Simulation summary

| crystal | theory | remark | result |
|---|---|---|---|
| Ni_S defect in a free-standing 1T-SnS2 monolayer | r2SCAN+rVV10 | the same atoms are lower as another defect; not checked against measurements | neutral formation energy from fcc Ni and α-S 2.85 eV |
| Ti on Mo's site in free-standing monolayer MoS2 (2H) under 4% biaxial tension | r2SCAN+rVV10 | not checked against measurements | neutral defect formation energy referenced to hcp Ti and bcc Mo -1.00 eV |
| S_Se–V_Se complex with both defects in the same Se plane of free-standing monolayer 2H-WSe2 | rev-vdW-DF2 | a lower bound, as the guest's own compounds aren't counted; not checked against measurements | formation energy of the neutral defect (W-rich, S from α-S) 0.71 eV; formation energy of the neutral defect (Se-rich, S from α-S) 2.19 eV |
| C at the Se position paired with a vacancy of Se across the layer in a free-standing 2H-MoSe2 monolayer | r2SCAN+rVV10 | not checked against measurements | formation energy when neutral (from graphite and solid Se) 4.82 eV |